Simulation summary

Crystal, Symmetry, Case, Theory, Density of states within about 0.2 eV of the Fermi level [states/eV per atom]
YV2Ge2, I4/mmm, -, r2SCAN meta-GGA, 0.355
Ti4IrAg, No. 123, under an applied pressure of 8 GPa, HSE06 hybrid DFT, 0.344